{"compound": "3C-SiC", "space_group": "F-43m", "system": "Ru on Si's site, 3C polytype, charge +1, spin 1/2, about D2d symmetry, nucleus: Ru with 4 C at 1.96 Å, part of the defect and with the most spin", "method": "hybrid DFT (HSE06)", "remark": "not checked against measurements", "¹⁰¹Ru quadrupole coupling constant C_Q [MHz]": 171, "asymmetry parameter η": 0.00}